First-principles data

* α-cristobalite SiO₂(101) with 4.9 Q³ silanols/nm², surface O atom (bonded to Si, and to Si of the adsorbate; 0.3 Å below the adsorbate-free surface's top heavy atom) beside the adsorbed product of the step O-Si(nPr)Cl2* + H → O-SiCl2* + C3H8 (earlier: Si(nPr)Cl3 binds at O-H and loses Cl as HCl), surface coverage 0.61 nm⁻²: r2SCAN ΔSCF on r2SCAN+rVV10 geometries (remark: its lab check passed, but had no case like this; the product may have lower forms) oxygen 1s ionisation energy referred to the adsorbate-free surface's vacuum level after calibration against a single measured line 538.27 eV, O 1s CLS relative to the substrate component 0.30 eV, initial-state contribution to the O 1s core-level shift relative to the substrate peak 0.53 eV, O 1s core-level shift from the substrate line (final-state part only) -0.23 eV
* HfO₂(001) (monoclinic, hydroxylated, bridging OH at 7.6 nm⁻²), surface O atom (bonded to 2 Hf; accepting an H bond from O; 0.3 Å below the surface's top heavy atom; one of 4 alike): HSE06 ΔSCF on r2SCAN+rVV10 geometries (remark: its lab check passed, but had no case like this) O 1s binding energy (referenced to the vacuum level, calibrated to one measured line) 534.66 eV, O 1s CLS relative to the substrate component -0.66 eV